According to MACE-MPA-0 (machine-learned potential), GeZn2O3 (C2) has a cell volume per atom of 13 Å3/atom.